Formula, Space group, Functional, Mean distance from Mg to its 6 nearest neighbours [Å], Mean distance from Zn to its 6 nearest neighbours [Å]
Mg3Zn3Al4N8, C2, DFT (r2SCAN), 2.359, 2.271